Calculated properties

compound & theory & remark & 0 K thermochemical limit for the reaction [eV] \\
\hline
gas-phase dissociative electron attachment e⁻ + V(NtBu)Cl3 → VCl3 + NtBu⁻ & ωB97M-V//ωB97X-D3(BJ) & not checked against measurements; the double hybrid and the other functionals disagree & 3.17 \\
gas-phase dissociative ionization e⁻ + CoMe(CO)3 → Co(CO)3 + CH3⁺ + 2 e⁻ & CCSD(T)//ωB97X-D3(BJ) & not checked against measurements; some of this molecule's thresholds have a large triples correction; a ground state's spin is unsure; spin-contaminated & 11.95 \\